## BaCuSF (space group P4/nmm)
r2SCAN results
mean Bader effective charge Q_B of Ba: 1.57 e
mean Bader effective charge Q_B of Cu: 0.44 e
mean Bader effective charge Q_B of S: -1.16 e
mean Bader effective charge Q_B of F: -0.85 e

## Co8O2(TeO6)(AsO4)2 (space group P21/c)
r2SCAN+U results
electron effective mass: 0.57 m_0